Calculated properties

We ran r2SCAN on Se substituting for O (site 1 of 2) in La2CdZnAs2O2 (P-4m2) (1 in 16) and found that its length of lattice vector a is 4.199 angstrom, its c lattice constant is 9.264 angstrom, its average of the 4 shortest interatomic distances from the doping site is 2.751 angstrom and its ΔV_atom/V_atom is 2.193 %.

When the (101) surface of Ba3Ti2O6 (I4/mmm) (7.8 Å film) is calculated with r2SCAN, the avg. NN distance rNN is 2.131 angstrom, the slab thickness d between the centres of the outermost atoms is 7.174 angstrom and the minimum distance between any two atoms is 1.783 angstrom.

We ran SevenNet-0 (machine-learned potential) on an O atom occupying a N lattice site (site 3 of 3) in Ga₂NAs (Pm) (1 in 6) (remark: doubtful: the reference from which the result counts may be unsound) and found that its substitution energy is -2.84 eV.

We ran r2SCAN on Fe₂Si₃Ge₅As₃P₅ (P1) and found that its volume is 17.5 A^3/atom.